DFT results

gas-phase reaction TeH(tBu) → TeH2 + Me2C=CH2 | ωB97M(2)//PBE0-D3(BJ) (remark: not checked against measurements) | enthalpy change of the reaction at 298 K: 83.3 kJ/mol
glassy InGaZnO4, Ga atom (with a share of the trapped electrons; neighbours O at 1.88, 1.93 and 1.97 Å; nearest metal Ga at 3.12 Å; 1.76 Å from the defect) at an O vacancy (charge 0; the missing O was bonded to 1 In and 3 Ga; nearest metals Ga at 1.8 Å, Ga at 2.3 Å, Ga at 2.3 Å, In at 2.4 Å and Ga at 3.6 Å) | LAK on r2SCAN geometries (remark: such values missed their lab check; a learned potential made the glass; it may ionize in a larger cell) | ⁷¹Ga quadrupolar coupling constant C_Q: 11.7 MHz | electric field gradient asymmetry parameter: 0.59